First-principles data

Task: estimate the PBE+D3 result for alpha-Ga4GeO8 ((010) biaxial strain, ε = +2%).
Answer: mean electron mass 0.25 m_e

Task: estimate the DFT (LDA) result for ordered Ge1.5Si0.5C (space group P3m1).
Answer: density of states within about 0.2 eV of the Fermi level 0.294 states/eV per atom

Task: estimate the r2SCAN+rVV10 result for SnWO5 (space group I4mm).
Answer: calculated band gap 2.57 eV

Q: What does DFT (r2SCAN) give for In6GaP5As2 (space group I4mm) (+2.4% biaxial (001) strain at constant perpendicular cell length)?
A: The energy relative to the unstrained cell is 13.32 meV/atom and the mean in-plane stress, positive in tension is 3.938 GPa.

Q: What does DFT-PBE give for titanium monosilicide (space group Cmmm) (at 2.5 GPa)?
A: The volume is 14.4 Å³/atom.

Task: estimate the HSEsol result for InN (space group F-43m) (-3% biaxial strain in the (001) plane).
Answer: calculated band gap 0.46 eV
Experimentally, unstrained InN (zincblende, F-43m) has a band gap of 0.61 eV (direct).

Q: What does DFT-PBEsol give for ordered Ta0.5Nb0.5C (space group R-3m)?
A: The resistivity times mean free path, ρλ (in the basal plane) is 7.402 10⁻¹⁶ Ω m² and the resistivity times mean free path, ρλ (along c) is 8.552 10⁻¹⁶ Ω m².

Q: What does PET-MAD-S 1.6 (machine-learned potential) give for AgInCuSn (space group Pm) (at 3 GPa)?
A: The volume is 19.1 Å³/atom.

Task: estimate the SCAN result for Li2Be2AsSb (space group P-6m2) (remark: doubtful).
Answer: hole mass (harmonic mean over directions) 0.307 m_e

Task: estimate the DFT (r2SCAN) result for Ta2O5 (space group Cmmm).
Answer: energy of formation -3.10 eV/atom
Experiment gives Ta2O5 (phase not stated) a formation enthalpy of -486 kcal/mol (298 K).

Task: estimate the DFT-PBEsol result for Ba2HfPbO6 (space group P4/mmm) (-0.75% biaxial strain in the (001) plane).
Answer: energy relative to the unstrained cell 1.925 meV/atom and mean in-plane stress, positive in tension -2.518 GPa

Task: estimate the GLLB-SC result for ordered Si2.5Ge0.5N4 (space group Pm).
Answer: mean electron mass 0.43 m_e

Task: estimate the DFT-PBEsol result for ordered Cs0.5Rb0.5H (space group P4/mmm).
Answer: elastic constant C13 -1.16 GPa, elastic constant C33 46.73 GPa, elastic constant C44 5.88 GPa, Poisson's ratio (Hill average) 0.201, longitudinal speed of sound in a polycrystal 2.792 km/s and transverse speed of sound in a polycrystal 1.708 km/s

Task: estimate the vdW-DF result for BaAl2SnO6 (space group R32).
Answer: hole mass (harmonic mean over directions) 1.109 m_e

Task: estimate the DFT (LDA) result for PbGe5 (space group P2_1).
Answer: volume 21.8 Å³/atom

Q: What does DFT (r2SCAN) give for rutile niobium dioxide (space group P4_2/mnm)?
A: The density of states within about 0.2 eV of the Fermi level is 0.456 states/eV per atom.

Q: What does DFT-PBEsol give for ordered InAs0.5Sb0.5 (space group P-4m2)?
A: The energy of formation is -0.12 eV/atom.

Task: estimate the LAK result for ordered Sn0.75Si0.25 (space group P3m1).
Answer: energy of formation 0.17 eV/atom

Q: What does MACE-MPA-0 (machine-learned potential) give for MgIr6Ga6 (space group P6/mmm) (at 8 GPa)?
A: The volume is 15.5 Å³/atom.

Q: What does MACE-MPA-0 (machine-learned potential) give for LaTaCoAu (space group Amm2)?
A: The shear modulus (Hill average) is 22.05 GPa, the Young's modulus (Hill average) is 60.93 GPa, the Poisson's ratio (Hill average) is 0.382, the longitudinal speed of sound in a polycrystal is 3.172 km/s, the transverse speed of sound in a polycrystal is 1.388 km/s and the elastic Debye temperature is 169.4 K.

Task: estimate the DFT-PBEsol result for V2FeAu (space group P4/mmm) (remark: doubtful).
Answer: lattice constant c 5.466 Å, mean distance to the nearest neighbour 2.442 Å and longest distance from Fe to its first shell of neighbours 2.733 Å

Q: What does SevenNet-0 (machine-learned potential) give for MnVSb2 (space group P-3m1)?
A: The bulk modulus is 86 GPa.

Task: estimate the DFT (LDA) result for Pt2Ni2Ga3Al3 (space group Pm) (+3% biaxial (001) strain at constant perpendicular cell length).
Answer: density of states within about 0.2 eV of the Fermi level 0.241 states/eV per atom

Q: What does DFT-PBE give for Sr3VSbBi2 (space group Cmce)?
A: The net moment is 0.29 μB/atom.

Q: What does HSEsol give for HfZrS2Se2 (space group P-3m1)?
A: The calculated smallest direct gap is 1.683 eV.

Task: estimate the DFT (r2SCAN) result for defect chalcopyrite zinc indium selenide.
Answer: density 5.277 g/cm³, mean distance to the nearest neighbour 2.512 Å, lattice constant a 5.749 Å, lattice constant c 11.63 Å and shortest distance from In to another atom 2.607 Å
Experimentally, it has a density of 5.44 g/cm³ (defect chalcopyrite) and a = 5.711, c = 11.42 Å (defect chalcopyrite, 298 K).

Task: estimate the PET-OMAD-S (machine-learned potential) result for CdHgSSe (space group R3m).
Answer: lowest optical phonon at the zone centre (negative if imaginary) 24.26 cm⁻¹

Task: estimate the DFT (LDA) result for TiVO4 (space group I-4m2).
Answer: net moment 0.16 μB/atom

Q: What does MS2 give for GaB2N2P (space group P3m1) (lattice parameters set to AlB2N2P values)?
A: The calculated band gap is 1.18 eV.

Task: estimate the SCAN result for Ba3IrMn2O9 (space group R3m) (-4.5% biaxial strain in the (0001) plane).
Answer: largest spin moment on one atom 2.574 μB

Task: estimate the DFT (LDA) result for β-pyrochlore CsW2O6 ((001) biaxial strain, ε = +2%) (remark: doubtful: the average over energy may be far from the value at the Fermi level itself, and can even change the other way).
Answer: density of states within about 0.4 eV of the Fermi level 0.502 states/eV per atom

Q: What does DFT-PBE give for LaSc2AlN4 (space group I-4m2) (lattice parameters set to InSc2AlN4 values)?
A: The density of states within about 0.2 eV of the Fermi level is 0.112 states/eV per atom.